Computed values

## InGaAs (In content 18.75%)–InGaAs (In content 37.5%) heterointerface on a (001) In0.375Ga0.625As substrate
HSE06 + spin-orbit coupling results
electron barrier from the first layer into the second: -0.102 eV
hole barrier from the first layer into the second: 0.044 eV
calculated first layer's gap: 0.801 eV
calculated second layer's gap: 0.743 eV

## La0.5Y0.5Al0.25Sc0.75O3–KTa0.75Nb0.25O3 heterointerface on a (001) KTa0.75Nb0.25O3 substrate
a dielectric-dependent hybrid + spin-orbit coupling results
remark: this method failed a lab check: barrier for electrons
electron barrier from the first layer into the second: -2.897 eV